Calculated properties

[GGA-PBE] HfCu [R-3m, #166] (remark: doubtful: it includes the strain energy of another functional's geometry): energy relative to the Cm phase = 284.4 meV/atom
[r²SCAN] 2H-silicon carbide: energy relative to the Cm phase = -300.2 meV/atom
[PET-MAD-S 1.6 (machine-learned potential)] ZnAl [R-3m]: energy relative to the Cm phase = -9.83 meV/atom
[PET-MAD-S 1.6+D3(BJ) (machine-learned potential)] InAlN2 [I-42d, #122]: energy relative to the Cm phase = -43.62 meV/atom
[r²SCAN] MgZnO2 [R-3m, #166] (remark: doubtful: it includes the strain energy of another functional's geometry): energy relative to the Cm phase = -11.37 meV/atom
[r²SCAN] CuPt-ordered InGaSb2 (remark: doubtful: it includes the strain energy of another functional's geometry): energy relative to the Cm phase = -231.0 meV/atom
[GGA-PBE] zinc sulfide [P63/mmc, #194]: energy relative to the Cm phase = 343.8 meV/atom
[GFN1-xTB (tight binding)] Bi2SeTe2 [R3m]: energy relative to the Cm phase = 0.07 meV/atom